Simulation summary

diamond cubic Si [Fd3̄m, #227], gold substitutional (Au_Si), net magnetization 1 μB (q = 0), 0 μB (q = -1) by HISS + one-dimensional multiphonon theory with HSE06 coupling (remark: the spin is unsure; a lower electronic state was found; from an extrapolated curve; such values missed their lab check badly, and real capture can be far faster) → direct NMP electron capture cross section, 300 K, charge state 0 3.4e-23 cm²
wurtzite AlN [P63mc], Ni on Al's site, net spin 2 μB at charge +1 and 3 μB at charge 0 by HSE06 + one-dimensional multiphonon theory (remark: near or past the s-wave limit, so it only shows fast capture; depends on where the coupling is taken; such values missed their lab check badly, and real capture can be far faster) → hole trapping cross-section at 300 K, direct multiphonon mechanism, trap charge 0 before capture 1.3e-14 cm², hole trapping cross-section at 150 K, direct multiphonon mechanism, trap charge 0 before capture 1.9e-14 cm², hole trapping cross-section at 450 K, direct multiphonon mechanism, trap charge 0 before capture 1.1e-14 cm², Cp (300 K, direct multiphonon capture, defect charge q = 0 before capture) 1.2e-07 cm³/s, Ea of the hole-capture cross-section σp(T) around 300 K (initial charge state q = 0) -0.01 eV
HfZrO₄ [Pc, #7], substitutional platinum impurity at the hafnium site (Pt_Hf), spin state with total moment 1 μB for defect charge -1 and 0 μB for defect charge -2, metastable form of the defect at charge -1 by DD-r²SCAN + one-dimensional multiphonon theory with HSE06 coupling (remark: the host also self-traps holes; from an extrapolated curve; other routes probably dominate; near or past the s-wave limit, so it only shows fast capture; depends on where the coupling is taken; such values missed their lab check badly, and real capture can be far faster) → hole trapping cross-section at 300 K, direct multiphonon mechanism, trap charge -2 before capture 3.2e-18 cm²
4H-SiC [P6₃mc, #186], native silicon interstitial (Siᵢ), net magnetization 1 μB (q = +3), 0 μB (q = +2) by HSE06 + one-dimensional multiphonon theory (remark: one charge is never the lowest (negative U); other routes probably dominate; the repulsion is overstated; such values missed their lab check badly, and real capture can be far faster) → hole trapping cross-section at 300 K, direct multiphonon mechanism, trap charge +2 before capture 7.5e-24 cm², hole trapping cross-section at 450 K, direct multiphonon mechanism, trap charge +2 before capture 4.4e-23 cm², Cp (300 K, direct multiphonon capture, defect charge q = +2 before capture) 6.8e-17 cm³/s, Ea of the hole-capture cross-section σp(T) around 300 K (initial charge state q = +2) 0.12 eV
zinc-blende SiGe [F-43m], interstitial Ge, an ordered alloy, net spin 0 μB at charge +2 and 1 μB at charge +1 by r²SCAN + one-dimensional multiphonon theory with HSE06 coupling (remark: one charge is never the lowest (negative U); from an extrapolated curve; other routes probably dominate; such values missed their lab check badly, and real capture can be far faster) → hole trapping cross-section at 300 K, direct multiphonon mechanism, trap charge +1 before capture 1.6e-23 cm²
beta-Si₃N₄ [P6₃/m, #176], substitutional selenium impurity at the nitrogen site (Se_N), N site with Si coordination number 3 and average bond distance 1.73 Å, supercell moment 1 μB for charge 0, 0 μB for charge -1 by r²SCAN + one-dimensional multiphonon theory with HSE06 coupling (remark: one charge is never the lowest (negative U); such values missed their lab check badly, and real capture can be far faster) → direct NMP electron capture cross section, 300 K, charge state 0 3.7e-16 cm²
diamond-cubic Ge, rhodium substitutional (Rh_Ge), net magnetization 0 μB (q = +1), 1 μB (q = 0) by r²SCAN + one-dimensional multiphonon theory with HSE06 coupling (remark: such values missed their lab check badly, and real capture can be far faster) → hole trapping cross-section at 300 K, direct multiphonon mechanism, trap charge 0 before capture 1.7e-16 cm²
InGaZnO₄ [P2/m, #10], substitutional phosphorus impurity at the oxygen site (P_O), ordered cations, at the O site with nearest neighbours 2 Ga + 2 Zn (d_avg = 2.03 Å), spin moment 1 μB in the +2 charge state and 0 μB in the +1 charge state by HISS + one-dimensional multiphonon theory with HSE06 coupling (remark: one charge is never the lowest (negative U); depends on where the coupling is taken; such values missed their lab check badly, and real capture can be far faster) → hole trapping cross-section at 300 K, direct multiphonon mechanism, trap charge +1 before capture 9e-20 cm²
α-Al₂O₃, substitutional iridium impurity at the aluminum site (Ir_Al), net magnetization 1 μB (q = -1), 2 μB (q = -2) by HSE06 + one-dimensional multiphonon theory (remark: one charge is never the lowest (negative U); the spin is unsure; the carrier changes its orbital on the way; other routes probably dominate; such values missed their lab check badly, and real capture can be far faster) → direct NMP electron capture cross section, 300 K, charge state -1 1.4e-22 cm², direct NMP electron capture cross section, 150 K, charge state -1 1.4e-23 cm², direct NMP electron capture cross section, 450 K, charge state -1 4.8e-22 cm², nonradiative electron capture coefficient at 300 K, direct multiphonon emission, for a center initially in charge state -1 2.6e-15 cm³/s, apparent activation energy for thermally activated electron capture, from σn(T) near 300 K, capture at charge -1 0.08 eV
monoclinic HfO₂ [P2₁/c, #14], carbon in an interstitial position (Cᵢ), spin state with total moment 1 μB for defect charge -3 and 0 μB for defect charge -4, metastable form of the defect at charge -4 by DD-r²SCAN + one-dimensional multiphonon theory with HSE06 coupling (remark: one charge is never the lowest (negative U); the same atoms are lower as another defect; the repulsion is overstated; such values missed their lab check badly, and real capture can be far faster) → direct NMP electron capture cross section, 300 K, charge state -3 2.3e-20 cm²
wurtzite GaN [P6₃mc, #186], hydrogen in an interstitial position (Hᵢ), net magnetization 1 μB (q = 0), 0 μB (q = -1) by HISS + one-dimensional multiphonon theory with HSE06 coupling (remark: one charge is never the lowest (negative U); such values missed their lab check badly, and real capture can be far faster) → direct NMP electron capture cross section, 300 K, charge state 0 2.5e-14 cm²
zircon-type HfSiO₄, hafnium vacancy (V_Hf), net magnetization 1 μB (q = +1), 0 μB (q = 0) by HSE06 + one-dimensional multiphonon theory (remark: the carrier changes its orbital on the way; from an extrapolated curve; near or past the s-wave limit, so it only shows fast capture; such values missed their lab check badly, and real capture can be far faster) → hole trapping cross-section at 300 K, direct multiphonon mechanism, trap charge 0 before capture 2.4e-14 cm², hole trapping cross-section at 150 K, direct multiphonon mechanism, trap charge 0 before capture 3.5e-14 cm², hole trapping cross-section at 450 K, direct multiphonon mechanism, trap charge 0 before capture 1.8e-14 cm², Cp (300 K, direct multiphonon capture, defect charge q = 0 before capture) 1.5e-07 cm³/s, Ea of the hole-capture cross-section σp(T) around 300 K (initial charge state q = 0) -0.02 eV